Computed values

Cu2LaMg(10-10) slab (P63/mmc), d_slab = 4.0 Å / TASK / work function φ 2.3 eV
Ni6Sc2Si, (0001) surface slab, ≈11-Å-thick layer with the outermost Ni substituted by Pt, indices in the ordered crystal's lattice basis / DFT (r2SCAN) / work function φ 4.7 eV
ordered InP0.8As0.2(11-20) slab (R-3m), d_slab = 7.7 Å / HISS (remark: doubtful) / work function φ 5.0 eV
RuTaZr, (110) surface slab, approx. thickness 11 Å, Co instead of the outermost Ru / HSE12s / work function φ 3.9 eV
RhIrBaP2(100) slab (I-4m2), d_slab = 5.9 Å / DFT-PBEsol (remark: doubtful: the cells may differ in a second way, such as a distortion that only some of them made, so their differences needn't come from the stated change) / work function φ 4.1 eV
ordered Zr0.5Ti0.5B2(11-20) slab (P6/mmm), d_slab = 4.6 Å / DFT-PBEsol / work function φ 4.3 eV
delafossite CuGaO2 (R-3m), (10-10) surface, 4.3 Å film / DFT-PBEsol / work function φ 5.5 eV
NiPt4Fe4(100) slab (I4/mmm), d_slab = 4.0 Å / hybrid DFT (HSE06) / work function φ 4.4 eV
Ga2Ni2ScLa(10-10) slab (P-3m1), d_slab = 11.0 Å / SOGGA / work function φ 4.3 eV
AlAu4(110) slab (I4/m), d_slab = 10.2 Å / r²SCAN+SOC / work function φ 5.1 eV
NiBaGe(100) slab (Pnma), d_slab = 5.9 Å / DFT (LDA) / work function φ 2.1 eV
Y4ZnGa3 (Imm2), (010) surface, 6.4 Å film / DFT (r2SCAN) / work function φ 3.4 eV